Calculated properties

wurtzite ZnO [P63mc]
functional: r2SCAN meta-GGA
a-axis thermal pressure coefficient at 300 K: 1.7 MPa/K
thermal pressure slope ∂Pth/∂T along b at 300 K: 1.7 MPa/K
thermal pressure coefficient along the c axis at 300 K: 1.6 MPa/K

ZrCoSi [Pnma, orthorhombic]
functional: r2SCAN meta-GGA
a-axis thermal pressure coefficient at 300 K: 3.6 MPa/K
thermal pressure slope ∂Pth/∂T along b at 300 K: 3.5 MPa/K
thermal pressure coefficient along the c axis at 300 K: 3.8 MPa/K